- InGaZnO4 in the amorphous state, O atom (bonded to 2 In and 2 Zn; 2.60 Å from the defect) at an O vacancy holding one H (charge -1; as H on metal; the missing O was bonded to 3 In and 1 Zn; nearest metals Zn at 1.6 Å, In at 2.0 Å, In at 2.3 Å, In at 2.5 Å and Ga at 3.6 Å): DFT (r2SCAN) (remark: not checked against measurements; a learned potential made the glass; metals trap two of the electrons, and in HSE06 such forms are almost never as stable as charge +1; without the cell's charged background, about 0.2 eV higher per unit of positive charge; with the core hole its sign may differ) initial-state O 1s core-level shift (CLS) from the mean O binding energy in the defect-free film 0.22 eV, initial-state O 1s core-level binding energy shift relative to the same atom in the defect-free structure -0.14 eV
- indium zinc oxide (amorphous, 1 In per 3 Zn), O atom (bonded to 1 In and 2 Zn; 3.86 Å from the defect) at interstitial H (charge -1; as a hydroxyl; nearest metals Zn at 2.2 Å, Zn at 2.4 Å, Zn at 2.4 Å, In at 2.6 Å and Zn at 2.7 Å): DFT (r2SCAN) (remark: not checked against measurements; a learned potential made the glass; it may ionize in a larger cell; metals trap two of the electrons, and in HSE06 such forms are almost never as stable as charge +1; includes a lasting rearrangement of the glass; without the cell's charged background, about 0.2 eV higher per unit of positive charge; with the core hole its sign may differ) initial-state O 1s core-level shift (CLS) from the mean O binding energy in the defect-free film -0.35 eV, initial-state O 1s core-level binding energy shift relative to the same atom in the defect-free structure -0.25 eV
- In-Ga-Zn oxide (amorphous, 3:1:1 metal atomic ratio), interstitial H (charge -1; with two electrons trapped on metals): DFT (r2SCAN) (remark: not checked against measurements; a learned potential made the glass; without the cell's charged background, about 0.2 eV higher per unit of positive charge; with the core hole its sign may differ; most sites may ionize in a larger cell; most sites include a lasting rearrangement of the glass; most sites are probably less stable than at charge +1) site-averaged initial-state chemical shift of the O 1s binding energy (mean for O up to 4 Å from the defect, OH groups excluded, relative to their own defect-free values, 15 defect sites) -0.05 eV, defect-induced change in the average initial-state 1s binding energy of the same non-hydroxyl oxygen atoms within 4 Å of the defect (minimum across 15 sites) -0.18 eV, initial-state ΔEB(O 1s) (mean for non-hydroxyl O within 4 Å of the defect, referenced to the same atoms in the defect-free cell, highest of 15 sites) 0.08 eV
- amorphous Ga2O3, O atom (of a hydroxyl; neighbours Ga at 1.89 Å (which has 4 O), Ga at 1.99 Å (5 O); H at 0.985 Å; 0.98 Å from the defect) at interstitial H (charge +1; as a hydroxyl; nearest metals Ga at 2.4 Å, Ga at 2.5 Å, Ga at 2.8 Å, Ga at 3.3 Å and Ga at 3.3 Å): DFT (r2SCAN) (remark: not checked against measurements; a learned potential made the glass; includes a lasting rearrangement of the glass; without the cell's charged background, about 0.2 eV higher per unit of positive charge; with the core hole its sign may differ) initial-state O 1s core-level shift (CLS) from the mean O binding energy in the defect-free film 0.68 eV, initial-state O 1s core-level binding energy shift relative to the same atom in the defect-free structure 1.26 eV
- indium gallium oxide (amorphous, 2 In per 1 Ga), O atom (bonded to 2 In and 1 Ga; 1.62 Å from the defect) at interstitial H (charge -1; as a hydroxyl; nearest metals Ga at 2.4 Å, In at 2.7 Å, In at 2.8 Å, In at 2.8 Å and In at 3.2 Å): DFT (r2SCAN) (remark: not checked against measurements; a learned potential made the glass; it may ionize in a larger cell; metals trap two of the electrons, and in HSE06 such forms are almost never as stable as charge +1; without the cell's charged background, about 0.2 eV higher per unit of positive charge; with the core hole its sign may differ) initial-state O 1s core-level shift (CLS) from the mean O binding energy in the defect-free film 0.17 eV, initial-state O 1s core-level binding energy shift relative to the same atom in the defect-free structure 0.37 eV